DFT results

Compound, Space group, Theory, Electron density of states mass [m_e], Effective density of conduction states at 300 K [per cm³], Distance to the next conduction band [eV], Hole mass [m_e], Hole density of states mass [m_e], Effective density of valence states at 300 K [per cm³]
Mg2 Se1 Te1, Cm, r2SCAN+rVV10, 0.21, 2.5e+18, 0.86, 0.80, 2.7, 1.1e+20